Simulation summary

According to r2SCAN+rVV10, Au3Bi4 (space group C2/m) has a states at the Fermi level of 0.44 per eV per atom. At the r2SCAN+U level, SrLa4Cr5O15 (space group C2/m) shows a formation energy of -3.06 eV/atom. According to HSE, ScThI6 (space group P-31m) has a sizes of the largest moments within atomic spheres (Sc) of 0.48 μB. According to r2SCAN+rVV10, CaBi2Sb (space group P4/mmm, No. 123) has a reflectance (450 nm) of 72 %, a reflectance (550 nm) of 76 %, a reflectance (633 nm) of 80 % and a reflectance (650 nm) of 80 %.